Computed values

With DFT-PBEsol, we obtain for ZnZrO2Se (space group P4/mmm) a formation enthalpy of -1.66 eV atom⁻¹. Calculations on alpha-Si₃N₄ with PBE+D3(BJ) (remark: doubtful: it includes the strain energy of another functional's geometry) yield a formation enthalpy of -1.19 eV atom⁻¹. Experimentally, it has a formation enthalpy of -828.9 kJ/mol (α). With PBE+D3(BJ), we obtain for 4H-ZnS (input structure: variant 2 in space group P63mc) (remark: doubtful: it includes the strain energy of another functional's geometry) a formation enthalpy of -0.88 eV atom⁻¹. As measured, ZnS (sphalerite, F-43m) has a formation enthalpy of -202.9 kJ/mol (298 K). With DFT-PBEsol, we obtain for orthorhombic Re₃Ga (space group #63) a formation enthalpy of 0.08 eV atom⁻¹. With rev-vdW-DF2, we obtain for rhombohedral PbSiCSn (space group #160) a formation enthalpy of 0.44 eV atom⁻¹. Calculations on Sc3LaO6 (space group R3) with DFT-PBE yield a formation enthalpy of -3.49 eV atom⁻¹. With DFT-PBE, we obtain for monoclinic ordered ZnGe₀.₅Si₀.₅N₂ (space group #7) a formation enthalpy of -0.47 eV atom⁻¹. With DFT-r2SCAN, we obtain for rhombohedral AgFeC₂O₆ (space group #148) (remark: not the ground state; doubtful: it includes the strain energy of another functional's geometry) a formation enthalpy of -1.32 eV atom⁻¹. With PET-MAD-S 1.6 (machine-learned potential), we obtain for rhombohedral InF₃ (space group #167) (initial space group R3̄c) a formation enthalpy of -2.82 eV atom⁻¹. Experiment gives InF3 (R-3c) a formation enthalpy of -1189.9 kJ/mol (298 K). With vdW-DF-cx, we obtain for trigonal RuCoNiSi₆ (space group #156) (remark: doubtful: it includes the strain energy of another functional's geometry) a formation enthalpy of -0.41 eV atom⁻¹. Calculations on Li4NaF5 (space group I4/mmm) with DFT-r2SCAN (remark: doubtful: it includes the strain energy of another functional's geometry) yield a formation enthalpy of -3.13 eV atom⁻¹. Calculations on tetragonal TaIr (space group #123) with PW91 (remark: doubtful: it includes the strain energy of another functional's geometry) yield a formation enthalpy of -0.59 eV atom⁻¹. Calculations on orthorhombic ScNbO₄ (space group #31) with LAK (remark: doubtful: it includes the strain energy of another functional's geometry) yield a formation enthalpy of -3.17 eV atom⁻¹. Calculations on TiFeSb (space group F-43m) with AM05 yield a formation enthalpy of -0.33 eV atom⁻¹. With PET-MAD-S 1.6 (machine-learned potential), we obtain for tetragonal CuCd₂GaS₄ (space group #121) a formation enthalpy of -0.76 eV atom⁻¹. Calculations on rhombohedral ordered MgCuS₁.₂₅Se₀.₇₅ (space group #160) with DFT-PBEsol yield a formation enthalpy of -0.66 eV atom⁻¹.